Computed values

When a Si dangling bond (backed by three N) with P in place of the Si (charge +1; spin moment 1 μB; 2.0 Å into the amorphous Si3N4 from the interface; nearest its centre are P at 0.0 Å, N at 1.6 Å and N at 1.6 Å) in a stack of SiO2-on-Si3N4 structure is calculated with PBEsol on HSE06 geometries (remark: atoms' shifts narrowly missed their lab check; one small model of the interface), the initial-state Si 2p BE with the defect minus that without it, for one atom 3.2 Å from the defect center is 0.99 eV, the initial-state O 1s BE with the defect minus that without it, for one atom 3.2 Å from the defect center is 0.53 eV, the initial-state ΔBE(N 1s) due to the defect (avg. of 2 atoms, lower ΔBE of 2 site types 3.4 Å from defect center) is 0.69 eV, the defect-induced ΔEB(N 1s) (initial state, one atom 3.4 Å from the defect center, higher of 2 distinct values there) is 0.75 eV, the initial-state O 1s BE with the defect minus that without it, for one atom 3.4 Å from the defect center is 0.65 eV and the initial-state N 1s BE with the defect minus that without it, for one atom 3.5 Å from the defect center is 0.63 eV. We ran PBEsol on r2SCAN geometries on an O vacancy (3.9 Å into the amorphous SiO2 from the electrode's outer plane; nearest its centre are Si at 1.2 Å, Si at 1.5 Å and O at 2.4 Å) in a stack of TaN(001)/a-SiO2/TaN(001) stack with 4.0 extra O atoms per nm² (remark: atoms' shifts narrowly missed their lab check; one small model of the interface) and found that its initial-state Si 2p BE with the defect minus that without it, for one atom 1.2 Å from the defect center is -0.15 eV, its initial-state Si 2p BE with the defect minus that without it, for one atom 1.5 Å from the defect center is 0.03 eV, its initial-state O 1s BE with the defect minus that without it, for one atom 2.4 Å from the defect center is -0.09 eV, its defect-induced initial-state O 1s core-level shift averaged over 2 atoms at 2.5 Å from the defect centre, 3rd highest of the 3 groups at that distance is -0.04 eV, its change in O 1s binding energy on introducing the defect (initial-state model, single-atom value, 2nd highest among 3 kinds of site 2.5 Å from the defect centre) is 0.19 eV and its initial-state O 1s core-level shift (CLS) in binding energy due to the defect for a single atom at 2.5 Å from its centre (highest in value of 3 inequivalent sites there) is 0.26 eV.